pristine Ru(0001), tris(acetylacetonato)ruthenium adsorbed on a full inhibitor layer of (dimethylamino)trimethylsilane (bound by SiMe3(NMe2) → SiC5H14N* + ½ H2; 1.9 per nm²), 1.57 nm² cell, gas at 10 Pa by transition-state theory on optB88-vdW//r2SCAN+rVV10 (remark: not checked against measurements; with estimated vibrations) => log10 of the equilibrium fractional coverage by the intact molecule, ignoring reactions (250 °C) -5.0
pristine W(110), dicarbonyl(methylcyclopentadienyl)(nitrosyl)molybdenum adsorbed on a full inhibitor layer of butanethiol (bound by BuSH → C4H9S* + ½ H2; 6.1 per nm²), 1.48 nm² cell, gas at 10 Pa by transition-state theory on optB88-vdW//r2SCAN+rVV10 (remark: not checked against measurements; with estimated vibrations) => log10 of the equilibrium fractional coverage by the intact molecule, ignoring reactions (250 °C) -9.3
amorphous SiO$_{2}$ with 4.1 OH/nm², MoO2Cl2 adsorbed on a full inhibitor layer of (dimethylamino)dimethyl(octyl)silane (bound by SiMe2(nOct)(NMe2) + H* → SiC10H23* + C2H7N; 2.8 per nm²), 1.45 nm² cell, gas at 10 Pa by transition-state theory on ωB97M-V//r2SCAN+rVV10 (remark: not checked against measurements; one patch of a glass that a learned potential made; the slab has a lower form; with estimated vibrations) => log10 of the equilibrium fractional coverage by the intact molecule, ignoring reactions (400 °C) -7.9
a-MoO$_{3}$ with 4.1 OH/nm² (Mo native oxide model), tricarbonyl(trimethylenemethane)ruthenium adsorbed on a full inhibitor layer of aniline (bound by aniline + OH* → C6H6N* + H2O; 2.7 per nm²), less one molecule per cell,, 1.46 nm² cell, gas at 10 Pa by transition-state theory on optB88-vdW//r2SCAN+rVV10 (remark: not checked against measurements; one patch of a glass that a learned potential made; with estimated vibrations) => log10 of the equilibrium fractional coverage by the intact molecule, ignoring reactions (250 °C) -2.8
pristine Cu(100), MoCl5 adsorbed on a full inhibitor layer of aniline (bound by aniline → C6H6N* + ½ H2; 3.9 per nm²), less one molecule per cell,, 1.01 nm² cell, gas at 10 Pa by transition-state theory on r2SCAN+rVV10 (remark: not checked against measurements; the inhibitors move aside, over an unknown barrier; with estimated vibrations) => log10 of the equilibrium fractional coverage by the intact molecule, ignoring reactions (400 °C) 0.0
hydroxylated monoclinic HfO$_{2}$($\bar{1}$11) surface with 2.3 terminal and 2.3 bridging OH groups per nm², Mo(CO)6 adsorbed, 1.31 nm² cell, gas at 10 Pa by transition-state theory on r2SCAN+rVV10 (remark: not checked against measurements) => log10 of the equilibrium fractional coverage by the intact molecule, ignoring reactions (250 °C) -5.5
amorphous Al$_{2}$O$_{3}$ with 7.2 OH/nm², MoO2Cl2 adsorbed on a full inhibitor layer of pinacolborane (bound by HBpin + H* → BC6H12O2* + H2; 2.7 per nm²), 1.11 nm² cell, gas at 10 Pa by transition-state theory on ωB97M-V//r2SCAN+rVV10 (remark: not checked against measurements; one patch of a glass that a learned potential made; the slab has a lower form; with estimated vibrations) => log10 of the equilibrium fractional coverage by the intact molecule, ignoring reactions (400 °C) -8.4
bare c-TaN(100) (distorted), pentakis(dimethylamido)tantalum adsorbed on a full inhibitor layer of acetic acid (bound by AcOH → C2H3O2* + ½ H2; 5.2 per nm²), 1.54 nm² cell, gas at 10 Pa by transition-state theory on rev-vdW-DF2//r2SCAN+rVV10 (remark: not checked against measurements; its electronic state is in doubt; the ideal slab's distortion is peculiar to this cell; with estimated vibrations) => log10 of the equilibrium fractional coverage by the intact molecule, ignoring reactions (250 °C) -12.1
TiN(100) (clean surface), Mo(CO)6 adsorbed on a full inhibitor layer of isopropanol (bound by iPrOH → C3H7O* + ½ H2; 5.0 per nm²), 1.78 nm² cell, gas at 10 Pa by transition-state theory on optB88-vdW//r2SCAN+rVV10 (remark: not checked against measurements; its electronic state is in doubt; with estimated vibrations) => log10 of the equilibrium fractional coverage by the intact molecule, ignoring reactions (250 °C) -8.2
Cu2O(100) with 5.6 bridging OH per nm² (a model of copper's native oxide), bis(ethylcyclopentadienyl)ruthenium adsorbed on a full inhibitor layer of 3-hexyne (bound by hexyne + H* → C6H11*; 2.8 per nm²), less one molecule per cell,, 1.43 nm² cell, gas at 10 Pa by transition-state theory on rev-vdW-DF2//r2SCAN+rVV10 (remark: not checked against measurements; with estimated vibrations) => log10 of the equilibrium fractional coverage by the intact molecule, ignoring reactions (250 °C) -6.2
amorphous Ta$_{2}$O$_{5}$ with 4.7 OH/nm², tricarbonyl(trimethylenemethane)ruthenium adsorbed on a full inhibitor layer of butylphosphonic acid (bound by BuPO3H2 + OH* → PC4H10O3* + H2O; 4.7 per nm²), 1.27 nm² cell, gas at 10 Pa by transition-state theory on r2SCAN+rVV10 (remark: not checked against measurements; one patch of a glass that a learned potential made; the slab has a lower form; with estimated vibrations) => log10 of the equilibrium fractional coverage by the intact molecule, ignoring reactions (250 °C) -9.2
Cl- and NH-capped β-Si$_{3}$N$_{4}$(0001) (6.0 and 6.0 sites/nm², respectively), MoCl5 adsorbed, 1.50 nm² cell, gas at 10 Pa by transition-state theory on HSE06-D3(BJ)//r2SCAN+rVV10 (remark: not checked against measurements) => log10 of the equilibrium fractional coverage by the intact molecule, ignoring reactions (250 °C) -8.5
native oxide of Co metal (wurtzite CoO(0001) model, 5.7 bridging OH groups per nm²), MoO2Cl2 adsorbed on a full inhibitor layer of aniline (bound by aniline + OH* → C6H6N* + H2O; 3.6 per nm²), less one molecule per cell,, 1.40 nm² cell, gas at 10 Pa by transition-state theory on optB88-vdW//r2SCAN+rVV10 (remark: not checked against measurements; this method nearly closes the oxide's gap; with estimated vibrations) => log10 of the equilibrium fractional coverage by the intact molecule, ignoring reactions (400 °C) 0.0
NiAl(110) (clean surface), MoF6 adsorbed, 0.92 nm² cell, gas at 10 Pa by transition-state theory on optB88-vdW//r2SCAN+rVV10 (remark: not checked against measurements; the adsorbed molecule has a nearly broken bond) => log10 of the equilibrium fractional coverage by the intact molecule, ignoring reactions (250 °C) 0.0
pristine Mo(110), MoF6 adsorbed on a full inhibitor layer of butylphosphonic acid (bound by BuPO3H2 → PC4H10O3* + ½ H2; 5.9 per nm²), 1.54 nm² cell, gas at 10 Pa by transition-state theory on optB88-vdW//r2SCAN+rVV10 (remark: not checked against measurements; each molecule is taken to wait as the bound ion; the adsorbed precursor is ionized, so this holds only at about one per cell; with estimated vibrations) => log10 of the equilibrium fractional coverage by the intact molecule, ignoring reactions (400 °C) -1.3
amorphous TiO2 with 4.1 OH per nm², TiCl4 adsorbed on a full inhibitor layer of acetylacetone (enol) (bound by Hacac + OH* → C5H7O2* + H2O; 2.0 per nm²), less one molecule per cell,, 1.46 nm² cell, gas at 10 Pa by transition-state theory on optB88-vdW//r2SCAN+rVV10 (remark: not checked against measurements; a better pose may have been missed; one patch of a glass that a learned potential made; with estimated vibrations) => log10 of the equilibrium fractional coverage by the intact molecule, ignoring reactions (250 °C) -3.6